Computed values

r²SCAN predicts that interstitial C in RbAg3Al2 (Cmcm) has an interstitial carbon binding energy of -2.67 eV, a relaxation volume of one C interstitial of 23.7 Å3 and a change in total magnetization of the cell upon insertion of one C atom of 0.00 μ_B.
r²SCAN gives the carbon interstitial in orthorhombic HfTaN2 (Pbcm) (remark: with one N atom pushed out of its site) an interstitial carbon binding energy of -4.09 eV and a relaxation volume of one C interstitial of 10.7 Å3.
r²SCAN predicts that the carbon interstitial in trigonal Bi2Mg4O9 (P-3c1) has an interstitial carbon binding energy of 0.39 eV, a relaxation volume of one C interstitial of 22.6 Å3 and a change in total magnetization of the cell upon insertion of one C atom of 0.00 μ_B.
r²SCAN+rVV10 predicts that the carbon interstitial in rhombohedral Hf2Te3 (R-3) has an interstitial carbon binding energy of -1.42 eV, a relaxation volume of one C interstitial of 15.2 Å3 and a change in total magnetization of the cell upon insertion of one C atom of 0.00 μ_B.
r²SCAN predicts that interstitial C in Sc3GaN (Pm-3m) has an interstitial carbon binding energy of -0.54 eV, a relaxation volume of one C interstitial of 5.9 Å3 and a change in total magnetization of the cell upon insertion of one C atom of 0.00 μ_B.
r²SCAN gives the carbon interstitial in hexagonal ZnTi4N3 (P63/mmc) an interstitial carbon binding energy of -0.41 eV, a relaxation volume of one C interstitial of -1.8 Å3 and a change in total magnetization of the cell upon insertion of one C atom of 0.00 μ_B.
r²SCAN predicts that interstitial C in Fe5B2 (Cmmm) has an interstitial carbon binding energy of -1.29 eV, a relaxation volume of one C interstitial of 7.9 Å3 and a change in total magnetization of the cell upon insertion of one C atom of 0.03 μ_B.
GGA-PBEsol gives the carbon interstitial in hexagonal Pd7B3 (P63mc) an interstitial carbon binding energy of -2.56 eV, a relaxation volume of one C interstitial of 9.0 Å3 and a change in total magnetization of the cell upon insertion of one C atom of 0.00 μ_B.
r²SCAN gives a carbon interstitial in Hf3AlC2 MAX phase an interstitial carbon binding energy of -0.69 eV, a relaxation volume of one C interstitial of 2.7 Å3 and a change in total magnetization of the cell upon insertion of one C atom of 0.00 μ_B.
r²SCAN gives interstitial C in Co7Ga3 (C2/m) an interstitial carbon binding energy of -1.10 eV, a relaxation volume of one C interstitial of 6.5 Å3 and a change in total magnetization of the cell upon insertion of one C atom of -1.4 μ_B.
r²SCAN predicts that interstitial C in Hf5Si3 (P63/mcm) has an interstitial carbon binding energy of 2.11 eV, a relaxation volume of one C interstitial of -0.3 Å3 and a change in total magnetization of the cell upon insertion of one C atom of 0.00 μ_B.
r²SCAN gives the carbon interstitial in tetragonal CaPt4Si2 (P42/mnm) an interstitial carbon binding energy of -3.09 eV, a relaxation volume of one C interstitial of 11.9 Å3 and a change in total magnetization of the cell upon insertion of one C atom of 0.00 μ_B.
r²SCAN gives a carbon interstitial in monoclinic Ta4Nb2C5 (C2/m) an interstitial carbon binding energy of 0.12 eV, a relaxation volume of one C interstitial of 1.7 Å3 and a change in total magnetization of the cell upon insertion of one C atom of 0.00 μ_B.
GGA-PBEsol predicts that the carbon interstitial in tetragonal HfTaN (P4/nmm) has an interstitial carbon binding energy of 0.35 eV, a relaxation volume of one C interstitial of 5.1 Å3 and a change in total magnetization of the cell upon insertion of one C atom of 0.00 μ_B.
r²SCAN+U predicts that the carbon interstitial in orthorhombic La9Ni5O19 (Fmm2) (remark: with the framework broken) has an interstitial carbon binding energy of -0.55 eV.
r²SCAN predicts that interstitial C in Hg2SnSiP4 (I-4) (remark: may include the filling of a band, with the framework broken) has an interstitial carbon binding energy of -3.42 eV.
r²SCAN predicts that the carbon interstitial in MAX-phase Ti2AlN has an interstitial carbon binding energy of -1.15 eV, a relaxation volume of one C interstitial of 5.6 Å3 and a change in total magnetization of the cell upon insertion of one C atom of 0.00 μ_B.
r²SCAN gives the carbon interstitial in orthorhombic ordered TiGe0.5Si1.5 (Pmmn) an interstitial carbon binding energy of -2.22 eV, a relaxation volume of one C interstitial of 11.8 Å3 and a change in total magnetization of the cell upon insertion of one C atom of 0.00 μ_B.
GGA-PBEsol predicts that interstitial C in La3Ni4P4O2 (I4/mmm) has an interstitial carbon binding energy of -1.17 eV, a relaxation volume of one C interstitial of 11.0 Å3 and a change in total magnetization of the cell upon insertion of one C atom of 0.00 μ_B.
r²SCAN predicts that the carbon interstitial in rhombohedral MoPd4 (R-3m) has an interstitial carbon binding energy of -0.52 eV, a relaxation volume of one C interstitial of 8.1 Å3 and a change in total magnetization of the cell upon insertion of one C atom of 0.00 μ_B.
r²SCAN predicts that the carbon interstitial in monoclinic MgSi (P21/m) has an interstitial carbon binding energy of -1.34 eV, a relaxation volume of one C interstitial of 0.2 Å3 and a change in total magnetization of the cell upon insertion of one C atom of 0.00 μ_B.
r²SCAN gives interstitial C in MoNi2Rh (Pmm2) an interstitial carbon binding energy of -0.99 eV, a relaxation volume of one C interstitial of 8.1 Å3 and a change in total magnetization of the cell upon insertion of one C atom of 0.00 μ_B.
r²SCAN gives the carbon interstitial in monoclinic Zr6As2O (C2/m) an interstitial carbon binding energy of 2.26 eV, a relaxation volume of one C interstitial of 3.7 Å3 and a change in total magnetization of the cell upon insertion of one C atom of 0.00 μ_B.
r²SCAN predicts that the carbon interstitial in monoclinic Ni2InGe (P21/m) has an interstitial carbon binding energy of -2.23 eV, a relaxation volume of one C interstitial of 8.7 Å3 and a change in total magnetization of the cell upon insertion of one C atom of 0.00 μ_B.
r²SCAN gives the carbon interstitial in tetragonal ordered PbZr0.5Ti0.5O3 (P4mm) an interstitial carbon binding energy of -4.75 eV, a relaxation volume of one C interstitial of 8.5 Å3 and a change in total magnetization of the cell upon insertion of one C atom of 0.00 μ_B.
GGA-PBEsol predicts that the carbon interstitial in tetragonal CaRu2B2 (I4/mmm) (remark: with one B atom pushed out of its site) has an interstitial carbon binding energy of -1.02 eV and a relaxation volume of one C interstitial of -4.1 Å3.
r²SCAN predicts that the carbon interstitial in orthorhombic ordered TiGe1.5Si0.5 (Pmma) has an interstitial carbon binding energy of -2.55 eV, a relaxation volume of one C interstitial of 11.3 Å3 and a change in total magnetization of the cell upon insertion of one C atom of 0.00 μ_B.
r²SCAN predicts that the carbon interstitial in cubic ScZr3N (Pm-3m) has an interstitial carbon binding energy of 1.61 eV, a relaxation volume of one C interstitial of 5.3 Å3 and a change in total magnetization of the cell upon insertion of one C atom of 0.00 μ_B.
r²SCAN predicts that the carbon interstitial in hexagonal Cu3Si (P63/mmc) has an interstitial carbon binding energy of -3.02 eV, a relaxation volume of one C interstitial of 9.1 Å3 and a change in total magnetization of the cell upon insertion of one C atom of 0.00 μ_B.
r²SCAN predicts that the carbon interstitial in monoclinic Ag17In9 (Cm) has an interstitial carbon binding energy of -3.65 eV, a relaxation volume of one C interstitial of 11.5 Å3 and a change in total magnetization of the cell upon insertion of one C atom of 0.00 μ_B.
GGA-PBEsol gives the carbon interstitial in triclinic CoNi7Si8 (P-1) an interstitial carbon binding energy of -2.90 eV, a relaxation volume of one C interstitial of 8.2 Å3 and a change in total magnetization of the cell upon insertion of one C atom of 0.00 μ_B.
r²SCAN gives the carbon interstitial in cubic Ir2BeGa (Fm-3m) an interstitial carbon binding energy of -3.17 eV, a relaxation volume of one C interstitial of 8.1 Å3 and a change in total magnetization of the cell upon insertion of one C atom of 0.00 μ_B.